{"compound": "InP/Al0.375In0.625As heterojunction on Al0.375In0.625As(001)", "method": "HSE06 with spin–orbit coupling", "conduction band offset of Al0.375In0.625As with respect to InP [eV]": 0.042, "valence band offset of InP with respect to Al0.375In0.625As [eV]": -0.217, "calculated bandgap of InP [eV]": 1.308, "calculated bandgap of Al0.375In0.625As [eV]": 1.133}
{"compound": "β-Ga1.5Al0.5O3/β-Ga1.25Al0.75O3 heterojunction on β-Ga1.5Al0.5O3(001)", "method": "a dielectric-dependent hybrid with spin–orbit coupling", "conduction band offset of β-Ga1.25Al0.75O3 with respect to β-Ga1.5Al0.5O3 [eV]": 0.235, "calculated bandgap of β-Ga1.5Al0.5O3 [eV]": 5.547, "calculated bandgap of β-Ga1.25Al0.75O3 [eV]": 5.868}
{"compound": "Cd0.9375Hg0.0625S/Mg0.3125Cd0.6875Se heterojunction on Cd0.9375Hg0.0625S(001)", "method": "HSE06 with spin–orbit coupling", "conduction band offset of Mg0.3125Cd0.6875Se with respect to Cd0.9375Hg0.0625S [eV]": 0.324, "valence band offset of Cd0.9375Hg0.0625S with respect to Mg0.3125Cd0.6875Se [eV]": -0.386, "calculated bandgap of Cd0.9375Hg0.0625S [eV]": 1.976, "calculated bandgap of Mg0.3125Cd0.6875Se [eV]": 1.914}
{"compound": "In0.75Ga0.25As0.375Sb0.625/Ga0.0625Al0.9375Sb heterojunction on GaSb(110)", "method": "HSE06 with spin–orbit coupling", "conduction band offset of Ga0.0625Al0.9375Sb with respect to In0.75Ga0.25As0.375Sb0.625 [eV]": 0.925, "valence band offset of In0.75Ga0.25As0.375Sb0.625 with respect to Ga0.0625Al0.9375Sb [eV]": 0.348, "calculated bandgap of Ga0.0625Al0.9375Sb [eV]": 1.399}
{"compound": "Ge0.1875Si0.8125/Ge0.6875Si0.3125 heterojunction on Ge0.6875Si0.3125(001)", "method": "HSE06 with spin–orbit coupling", "conduction band offset of Ge0.6875Si0.3125 with respect to Ge0.1875Si0.8125 [eV]": 0.474, "valence band offset of Ge0.1875Si0.8125 with respect to Ge0.6875Si0.3125 [eV]": -0.271, "calculated bandgap of Ge0.1875Si0.8125 [eV]": 0.729, "calculated bandgap of Ge0.6875Si0.3125 [eV]": 0.931}
{"compound": "Zn0.6875Cd0.3125S/Ge on GaAs(110)", "method": "HSE06 with spin–orbit coupling", "remark": "this method failed a lab check: barrier for electrons", "conduction band offset of Ge with respect to Zn0.6875Cd0.3125S [eV]": 0.146}
{"compound": "GaSb0.75As0.25/In0.5625Ga0.4375As0.8125Sb0.1875 heterojunction on InP(001)", "method": "HSE06 with spin–orbit coupling", "conduction band offset of In0.5625Ga0.4375As0.8125Sb0.1875 with respect to GaSb0.75As0.25 [eV]": -0.596, "valence band offset of GaSb0.75As0.25 with respect to In0.5625Ga0.4375As0.8125Sb0.1875 [eV]": 0.370, "calculated bandgap of GaSb0.75As0.25 [eV]": 0.634, "calculated bandgap of In0.5625Ga0.4375As0.8125Sb0.1875 [eV]": 0.407}
{"compound": "InP/In0.8125Al0.1875As0.875P0.125 on InP(001)", "method": "HSE06 with spin–orbit coupling", "conduction band offset of In0.8125Al0.1875As0.875P0.125 with respect to InP [eV]": -0.153, "valence band offset of InP with respect to In0.8125Al0.1875As0.875P0.125 [eV]": -0.366, "calculated bandgap of InP [eV]": 1.384, "calculated bandgap of In0.8125Al0.1875As0.875P0.125 [eV]": 0.865}
{"compound": "GaAs/Al0.625Ga0.375As0.4375P0.5625 on GaAs(001)", "method": "HSE06 with spin–orbit coupling", "conduction band offset of Al0.625Ga0.375As0.4375P0.5625 with respect to GaAs [eV]": 0.027, "valence band offset of GaAs with respect to Al0.625Ga0.375As0.4375P0.5625 [eV]": 0.536, "calculated bandgap of GaAs [eV]": 1.304, "calculated bandgap of Al0.625Ga0.375As0.4375P0.5625 [eV]": 1.868}
{"compound": "Ga0.5In0.5P/AlAs heterojunction on GaAs(001)", "method": "HSE06 with spin–orbit coupling", "conduction band offset of AlAs with respect to Ga0.5In0.5P [eV]": -0.053, "valence band offset of Ga0.5In0.5P with respect to AlAs [eV]": 0.085, "calculated bandgap of Ga0.5In0.5P [eV]": 1.940, "calculated bandgap of AlAs [eV]": 1.971}
{"compound": "In0.3125Ga0.6875Sb/In0.5Al0.5As0.875Sb0.125 on GaSb(110)", "method": "HSE06 with spin–orbit coupling", "conduction band offset of In0.5Al0.5As0.875Sb0.125 with respect to In0.3125Ga0.6875Sb [eV]": -0.440, "valence band offset of In0.3125Ga0.6875Sb with respect to In0.5Al0.5As0.875Sb0.125 [eV]": 0.725, "calculated bandgap of In0.3125Ga0.6875Sb [eV]": 0.406, "calculated bandgap of In0.5Al0.5As0.875Sb0.125 [eV]": 0.691}
{"compound": "InP0.5625As0.4375/GaSb heterojunction on GaSb(001)", "method": "HSE06 with spin–orbit coupling", "conduction band offset of GaSb with respect to InP0.5625As0.4375 [eV]": 0.611, "valence band offset of InP0.5625As0.4375 with respect to GaSb [eV]": -0.667, "calculated bandgap of InP0.5625As0.4375 [eV]": 0.645, "calculated bandgap of GaSb [eV]": 0.589}
{"compound": "Mg0.8125Hg0.1875S/Cd0.6875Zn0.3125S heterojunction on GaAs(001)", "method": "HSE06 with spin–orbit coupling", "conduction band offset of Cd0.6875Zn0.3125S with respect to Mg0.8125Hg0.1875S [eV]": -0.365, "valence band offset of Mg0.8125Hg0.1875S with respect to Cd0.6875Zn0.3125S [eV]": -0.477, "calculated bandgap of Mg0.8125Hg0.1875S [eV]": 3.195, "calculated bandgap of Cd0.6875Zn0.3125S [eV]": 2.353}
{"compound": "β-Al0.75In0.5Ga0.75O3/β-Ga1.5Al0.5O3 heterojunction on β-Ga2O3(001)", "method": "a dielectric-dependent hybrid with spin–orbit coupling", "conduction band offset of β-Ga1.5Al0.5O3 with respect to β-Al0.75In0.5Ga0.75O3 [eV]": 0.311, "calculated bandgap of β-Al0.75In0.5Ga0.75O3 [eV]": 4.990, "calculated bandgap of β-Ga1.5Al0.5O3 [eV]": 5.391}
{"compound": "AlSb/InP0.75Sb0.25 on InAs(001)", "method": "HSE06 with spin–orbit coupling", "conduction band offset of InP0.75Sb0.25 with respect to AlSb [eV]": -0.963, "valence band offset of AlSb with respect to InP0.75Sb0.25 [eV]": 0.194, "calculated bandgap of AlSb [eV]": 1.419, "calculated bandgap of InP0.75Sb0.25 [eV]": 0.650}
{"compound": "GaSb/InP0.8125Sb0.1875 on GaSb(001)", "method": "HSE06 with spin–orbit coupling", "conduction band offset of InP0.8125Sb0.1875 with respect to GaSb [eV]": -0.492, "valence band offset of GaSb with respect to InP0.8125Sb0.1875 [eV]": 0.561, "calculated bandgap of GaSb [eV]": 0.589, "calculated bandgap of InP0.8125Sb0.1875 [eV]": 0.658}